DFT results

[PET-MAD, in a cluster expansion on structures that the potential relaxed and DFT didn't] Ba2PdAu in Fm-3m, no. 225, pair: Au Pd: order–disorder Tc (MLIP cluster expansion) = 120 K, onset temperature of the fully disordered phase (ML-potential cluster expansion) = 120 K, antisite fraction at 1000 K from an MLIP-based cluster expansion = 50 %, ordering energy ΔE_ord (CE trained on ML potential energies) = 3 meV/atom